Simulation summary

Task: estimate the r2SCAN+rVV10//rev-vdW-DF2 result for the reaction Ru(tmm)(CO)* → Ru(tmm)* + CO* on Ru(10-15) (tmm: trimethylenemethane) (remark: this method puts whole depositions too far uphill).
Answer: reaction energy E_rxn, non-interacting separate adsorbates -0.03 eV

Q: What does r2SCAN+rVV10//rev-vdW-DF2 give for the dissociation of adsorbed SiCl3CH3 into adsorbed SiCl2CH3 and Cl on Mo(110) (remark: not checked against measurements)?
A: The reaction energy E_rxn, non-interacting separate adsorbates is -2.70 eV.

Task: estimate the RPBE//rev-vdW-DF2 result for CH3CHCHCH_ad → CH3CCHCH_ad + H_ad on PtSi (011) (Si-terminated, axes b < a < c) (remark: not checked against measurements).
Answer: reaction energy E_rxn, non-interacting separate adsorbates 0.19 eV

Task: estimate the rev-vdW-DF2//r2SCAN+rVV10 result for the etch step HCl(g) → Cl (on 1 Ta) + H (on 1 N) (HCl splitting its H-Cl bond, starting over Ta and N) on bare cubic TaN(100), distorted (1.54 nm² cell) (remark: not checked against measurements; its electronic state is in doubt; the ideal slab's distortion is peculiar to this cell).
Answer: reaction energy from the separated reactants to the product -1.99 eV

Q: What does optB88-vdW//rev-vdW-DF2 give for the reaction CCN* → CN* + C* on the Si-terminated tetragonal WSi2(112) surface (remark: not checked against measurements; the surface itself rearranges)?
A: The reaction energy E_rxn, non-interacting separate adsorbates is 0.73 eV.

Task: estimate the HSE06-D3(BJ)//r2SCAN+rVV10 result for the reaction MoF6 → MoF5* + F* on wurtzite-type CoO(0001) surface with a bridging OH coverage of 5.7 nm⁻² (model of the native oxide of Co) (1.40 nm² supercell) (remark: not checked against measurements; a structure isn't fully relaxed; its electronic state is in doubt; other bonds change too).
Answer: ΔE_rxn (separated reactants → adsorbed products, surface annealed) -2.95 eV

Q: What does RPBE//rev-vdW-DF2 give for the dissociation of adsorbed CH2OH into adsorbed HCHO and H on W(110) (remark: not checked against measurements)?
A: The reaction energy E_rxn, non-interacting separate adsorbates is -1.17 eV.

Q: What does r2SCAN+rVV10//rev-vdW-DF2 give for the elementary step CH3C* + * → CH2C* + H* on TaSi2(10-12) with Si termination (remark: not checked against measurements)?
A: The reaction energy E_rxn, non-interacting separate adsorbates is 0.09 eV.

Q: What does optB88-vdW//rev-vdW-DF2 give for C2H5* → CH3* + CH2* on Si-terminated Mo5Si3(110) (remark: not checked against measurements)?
A: The reaction energy E_rxn, non-interacting separate adsorbates is 0.03 eV.

Q: What does rev-vdW-DF2 give for the reaction iPr-amd* → CH3CH(CH2)NC(CH3)NCH(CH3)CH3* + H* on Al/Co-terminated CoAl(110) (iPr-amd: N,N'-diisopropylacetamidinate) (remark: not checked against measurements)?
A: The reaction energy E_rxn, non-interacting separate adsorbates is -0.71 eV.

Q: What does RPBE//rev-vdW-DF2 give for the reaction Ni(CH3CH(CH3)NCHCHNC(CH3)CH3)(iPr-dad)* → Ni(iPr-dad)* + CH3CH(CH3)NCHCHNC(CH3)CH3* on Al/Ni-terminated NiAl(110) (iPr-dad: 1,4-diisopropyl-1,4-diazabutadiene) (remark: this method puts whole depositions too far uphill)?
A: The reaction energy E_rxn, non-interacting separate adsorbates is -1.34 eV.

Q: What does rev-vdW-DF2//r2SCAN+rVV10 give for the reaction HfCl4 → HfCl3* + Cl* at a full inhibitor layer of acetic acid (bound by AcOH → C2H3O2* + ½ H2; 7.2 per nm²), less one molecule per cell, on bare Pt(111) (1.67 nm² cell) (remark: not checked against measurements; includes a rearrangement of the surface; the inhibitors move aside, over an unknown barrier)?
A: The adsorbed-product state energy with respect to the isolated reactants is -1.27 eV.

Task: estimate the r2SCAN+rVV10//rev-vdW-DF2 result for dissociation of adsorbed Si3H8 into SiH3SiH2SiH2* and H* on Si-terminated C54 TiSi2(111) (remark: not checked against measurements).
Answer: reaction energy E_rxn, non-interacting separate adsorbates -0.47 eV

Task: estimate the rev-vdW-DF2//r2SCAN+rVV10 result for the reaction Cl(g) + H* → HCl(g) (abstraction by a radical) at a surface Si atom on Si(001)-(2×1):H (2.36 nm² surface cell) (remark: not checked against measurements; the path is probably at a poor site).
Answer: ΔE_rxn from the separated reactants to the separated products -1.13 eV, reaction energy ΔE, separated reactants → adsorbed products (before desorption) -1.36 eV and desorption energy of the gas-phase product 0.24 eV

Q: What does rev-vdW-DF2//r2SCAN+rVV10 give for the reaction aniline → NHPh* + H* (by N-H scission, opening one of the surface's Si-Ge bonds) on H-covered Si0.5Ge0.5(100)-(2×1) in which both atoms of every dimer carry one H each (1.22 nm² supercell) (remark: not checked against measurements; one random arrangement of the alloy)?
A: The adsorbed-product state energy with respect to the isolated reactants is -0.41 eV.

Q: What does r2SCAN+rVV10 give for the reaction SiMe3(NMe2) → SiMe3* + NMe2* (opening one of the surface's Si-O bonds; SiMe3(NMe2) = (dimethylamino)trimethylsilane) on α-cristobalite SiO2(101) surface with 4.9 Si-H groups per nm² (1.63 nm² supercell) (remark: not checked against measurements)?
A: The adsorbed-product state energy with respect to the isolated reactants is 0.80 eV.

Q: What does r2SCAN+rVV10 give for the reaction N-H* + RuCpEt(CO)2 → N-Ru(C5H5)(CO)2* + C2H6 (RuCpEt(CO)2 = dicarbonyl(cyclopentadienyl)(ethyl)ruthenium) on amorphous Si3N4 with 4.3 NH2 and 4.3 NH per nm² (1.16 nm² cell) (remark: not checked against measurements; its edge-sharing tetrahedra may be unusually reactive; one patch of a glass that a learned potential made; the slab has a lower form)?
A: The adsorbed-product state energy with respect to the isolated reactants is 0.61 eV, the ΔE_rxn (separated reactants → separated products) is 0.97 eV, the energy of the separated products relative to the separated reactants, with surface annealing is 0.62 eV and the E_des of the gaseous product is 0.36 eV.

Task: estimate the r2SCAN+rVV10//rev-vdW-DF2 result for the splitting of an AlCl adsorbate into aluminum and chlorine adatoms on the RuAl(100) face terminated by its aluminum layer (remark: this method puts whole depositions too far uphill).
Answer: reaction energy E_rxn, non-interacting separate adsorbates -0.08 eV

Task: estimate the HSE06-D3(BJ)//r2SCAN+rVV10 result for the reaction H* + H* → H2(g) (recombinative desorption) at two top atoms that surface each other across a trough (Si-H and Si-H) on H-terminated Si(110) (1.25 nm² surface cell) (remark: not checked against measurements).
Answer: ΔE to the non-interacting products (reaction energy) 2.32 eV, reaction energy ΔE before by-product desorption, products adsorbed 2.27 eV and desorption energy of the gas-phase product 0.05 eV

Task: estimate the HSE06-D3(BJ)//r2SCAN+rVV10 result for the reaction MoCp2H2 → MoH(C5H5)2* + H* (MoCp2H2 = bis(cyclopentadienyl)dihydridomolybdenum) on hydroxylated m-ZrO2(-111) with 4.5 bridging OH/nm² (1.33 nm² supercell) (remark: not checked against measurements).
Answer: ΔE_rxn (separated reactants → adsorbed products, surface annealed) -0.26 eV

Q: What does rev-vdW-DF2 give for the elementary step COOH* + * → CO2* + H* on CoSi2(111) with Si termination (remark: not checked against measurements)?
A: The reaction energy E_rxn, non-interacting separate adsorbates is -0.33 eV.

Task: estimate the optB88-vdW//rev-vdW-DF2 result for SiI4* → SiI3* + I* on Co/Si-terminated CoSi(100) (remark: not checked against measurements; an adsorbate has partly split).
Answer: reaction energy E_rxn, non-interacting separate adsorbates -0.09 eV

Task: estimate the r2SCAN+rVV10 result for the reaction O-H* + O-HfCl3* → (O)2HfCl2* + HCl (later ligand exchange; following O-H* + HfCl4 → O-HfCl3* + HCl; the grafted Hf is bonded to one O and two OH of the surface) on OH-terminated α-Al2O3(0001) with a bridging-OH coverage of 15.3 per nm² (1.37 nm² surface cell) (remark: not checked against measurements).
Answer: ΔE to the non-interacting products (reaction energy) 2.18 eV, reaction energy including product desorption, at the best site found 1.83 eV, reaction energy ΔE before by-product desorption, products adsorbed 1.53 eV and desorption energy of the gas-phase product 0.65 eV

Q: What does rev-vdW-DF2 give for dissociation of adsorbed CH2CHCHCHCCH into CHCHCHCHCCH* and H* on Al-terminated θ-CuAl2(001) (remark: not checked against measurements)?
A: The reaction energy E_rxn, non-interacting separate adsorbates is -0.03 eV.